Calculated properties

Crystal; Symmetry; Functional; 400–700 nm absorption cross section per volume of a sphere in water in the small-particle limit [μm²/μm³]; 700–1350 nm absorption cross section per volume of a sphere in water in the small-particle limit [μm²/μm³]
Gd2RuPt; P4/mmm, tetragonal; DFT (r2SCAN); 17; 4.9
HfRhSn; P-62m; DFT (r2SCAN); 9.3; 4.0
Mg2Rh5Si2As; P4/mbm, tetragonal; DFT (r2SCAN); 16; 4.8
Pd2Cu; I4/mmm, tetragonal; DFT (r2SCAN); 19; 3.8
Pd12Al3Bi; P4/mmm, tetragonal; DFT (r2SCAN); 12; 3.5
La2Pd3CuSb4; P-4m2, tetragonal; DFT (r2SCAN); 16; 7.5
TiMnAl6; P4/mmm, tetragonal; DFT (r2SCAN); 8.7; 3.4
SrRuP; P4/nmm, tetragonal; r2SCAN+rVV10; 22; 8.1
EuPuF6; R-3m; r2SCAN+U; 1.0; 0.53
Mg4CuAu2; R-3m, rhombohedral; DFT (r2SCAN); 16; 2.5
Zr4Ru3Zn; Pmmm, orthorhombic; DFT (r2SCAN); 12; 3.4
Ca2MgPd2; C2/c, monoclinic; DFT (r2SCAN); 35; 5.6
GaHf3N2; P63/mmc; DFT (r2SCAN); 15; 4.2
Y5MgRh4; P4/mmm, tetragonal; DFT (r2SCAN); 24; 6.9
CaCu2Ge2; I4/mmm, tetragonal; DFT (r2SCAN); 17; 11
Ti4O3N; Pm-3m, cubic; DFT (r2SCAN); 28; 2.5
LaYAg2As4; P4mm; DFT (r2SCAN); 16; 8.1
Sc2PtGa8; P4/mmm, tetragonal; DFT (r2SCAN); 12; 4.2
Ca2ScHfP4; P2/m, monoclinic; DFT (r2SCAN); 20; 8.5
Ba2CaPd2; Immm, orthorhombic; DFT (r2SCAN); 25; 8.1
SrCoAl2; Cmcm; DFT (r2SCAN); 24; 6.7
Au7Ga3Sn; C2/m; DFT (r2SCAN); 12; 3.7
Cu3Zn2Ga8; P2/m, monoclinic; DFT (r2SCAN); 7.7; 2.0
Y2Fe3Al; P63/mmc, hexagonal; DFT (r2SCAN); 15; 4.3
ErRh2Ge2; I4/mmm, tetragonal; DFT (r2SCAN); 20; 5.3
CaZnGa; Pnma, orthorhombic; DFT (r2SCAN); 16; 5.6
TiPd2Zn; Fm-3m, cubic; DFT (r2SCAN); 16; 7.0
SrPd2Zn9; I41/amd; DFT (r2SCAN); 18; 3.3
YMnAl2; Cmcm, orthorhombic; DFT (r2SCAN); 17; 5.0
MgAuZn4; Cmcm; DFT (r2SCAN); 8.3; 2.1
Sc2AgGa2; P4/mbm, tetragonal; DFT (r2SCAN); 19; 7.1
YOsPO; P4/nmm, tetragonal; DFT (r2SCAN); 13; 5.3